Computed values

| Crystal | Case | Functional | Remark | Arrhenius activation energy of the surface reaction starting from the adsorbed state at 250 °C [eV] | log10 of the rate constant from the adsorbed state in s⁻¹ at 250 °C | log10 kr (reverse reaction, kr in s⁻¹) at 250 °C | log10 of the reactive sticking probability at 250 °C |
|---|---|---|---|---|---|---|---|
| amorphous HfO2 with 6.7×10¹⁴ OH/cm² | reaction O-H* + HfCl4 → O-HfCl3* + HCl at a full inhibitor layer of pinacolborane (bound by HBpin + H* → BC6H12O2* + H2; 3.3 per nm²), less one molecule per cell,, 1.19 nm² cell, gas at 10 Pa | transition-state theory on optB88-vdW//r2SCAN+rVV10 | not checked against measurements; from a constrained structure, not a true saddle; one patch of a glass that a learned potential made; the rate leaves out the wait in a deeper state, so may be far too fast; the top may be a constrained point on the way into the layer; with estimated vibrations | 0.14 | 11.1 | 8.6 | 0.0 |